{"formula": "tetragonal Co2IrTi", "sg": "P4/mmm", "xc": "DFT (PBEsol)", "incompressibility [GPa]": 269}
{"formula": "trigonal In2BP2As", "sg": "P3m1", "xc": "DFT (r2SCAN)", "incompressibility [GPa]": 73}